{"formula": "reaction W((CH3)3CN)2* → W((CH3)3CN)* + (CH3)3CN* on Si-terminated tetragonal WSi2(112)", "xc": "optB88-vdW//rev-vdW-DF2", "remark": "the same calculation in rev-vdW-DF2 missed its lab check; a much lower path may exist", "transition-state energy relative to the adsorbed reactant [eV]": 1.78}
{"formula": "CH3CHCHCH2(a) → CH2CHCHCH2(a) + H(a) on the Ru(10-15) facet", "xc": "rev-vdW-DF2", "remark": "this method missed its lab check", "transition-state energy relative to the adsorbed reactant [eV]": 0.06}
{"formula": "surface reaction Ta(CH3)3Cl* → Ta(CH3)2Cl* + CH3* on the N termination of ε-phase TaN(10-11)", "xc": "r2SCAN+rVV10//rev-vdW-DF2", "remark": "the same calculation in rev-vdW-DF2 missed its lab check", "transition-state energy relative to the adsorbed reactant [eV]": 0.50}
{"formula": "reaction TiCpCl3* → TiCl3* + (Cp)* on Al-terminated γ-TiAl(110)", "xc": "optB88-vdW//rev-vdW-DF2", "remark": "the same calculation in rev-vdW-DF2 missed its lab check; DFT didn't follow the whole path; the saddle is mainly another motion than the bond's breaking", "transition-state energy relative to the adsorbed reactant [eV]": 1.12, "apparent activation energy relative to the gas-phase reactant [eV]": 0.04}